compound & case & functional & remark & surface stress along the cell's 5.11 Å edge (positive if tensile) [N/m] & surface stress perpendicular to the cell's 5.11 Å edge (positive if tensile) [N/m] & magnitude of the shear surface stress along the cell's 5.11 Å edge [N/m] \\
\hline
free-standing (011) slab of monoclinic (P21/c) Hf$_{0.5}$Zr$_{0.5}$O$_{2}$ with 8 cation layers & Hf and Zr in alternate planes, with 3 × (O added as a peroxide) on each face per 38 Å² cell & r2SCAN+rVV10 & not checked against measurements & -1.64 & 0.99 & 0.55 \\